Computed values

r2SCAN molecular dynamics run on Al2O3 (aluminum oxide), struck Al lattice atom, corundum structure, bonded to 6 O, 190-atom cell at 0 K, kicked along [0.22 -0.47 0.25 1], 41° from pointing at a bonded neighbour, on a line that passes 0.7 Å from the Al atom 2.6 Å ahead, one trajectory after a recoil of 39.1 eV (remark: an atom ends near the limit at which its site counts as vacant) finished: number of vacant Al sites left = 1, number of vacant O sites left = 0.00